Calculated properties

[HSE06@PBE] (010)-oriented monoclinic GeSiO4 surface in #14, 8.7 Å thin film: ionization energy = 9.8 eV
[DFT (LDA)] trigonal Zn3MgO4 in #156, neutral O vacancy (site 1 of 4), 32-atom cell, chemical potentials of the pure elements (remark: doubtful: it includes the strain energy of another functional's geometry): defect formation energy = 5.3 eV
[PET-OMat-S (machine-learned potential)] HfZrCN in P4/mmm, neutral N interstitial, 32-atom cell, from the pure elements: defect formation energy = 2.9 eV
[DFT-HSE06] trigonal MnCdTe2 in #156 (remark: not the ground state): net moment = 1.2 μB/atom
[DFT-r2SCAN] hexagonal SiGe in #186, neutral Ge vacancy (site 2 of 2), simulation box of 32 atoms: mean outward shift of the defect site's first shell of neighbours = -0.133 Å, largest shift of a host atom = 0.173 Å
[DFT (LDA)] TaW3S8 in Cm, sheet, 2 layers: work function = 5.9 eV
[DFT (LDA)] (010)-oriented orthorhombic Sc2YN3 surface in #71, 6.9 Å thin film (remark: doubtful: it includes the strain energy of another functional's geometry): surface energy = 1.5 J/m2
[DFT-r2SCAN] Zn3Pb2SiCl18, sheet: mean distance to the nearest neighbour = 2.399 Å, height between the outermost atoms = 2.936 Å, lattice constant a = 10.83 Å, mean distance from Pb to its 6 nearest neighbours = 2.552 Å, mean distance from Si to its 6 nearest neighbours = 2.225 Å